r2SCAN meta-GGA predicts that Ba2AlNbO6 in Fm-3m (+2.4% uniaxial strain along [111]) has a static dielectric constant κ of 32.6.